Simulation summary

compound; theory; transition-state entropy at 298 K and 1 bar (relative to the separated reactants, singlet path, step 1 of 2) [J/(mol K)]; zero-point contribution to the transition-state enthalpy (relative to the separated reactants, singlet path, step 1 of 2) [kJ/mol]
the gas-phase ligand exchange NbCp(CO)4 + AlH3 → NbH(CO)4 + AlH2Cp; ωB97X-D3(BJ); -166.7; 8.2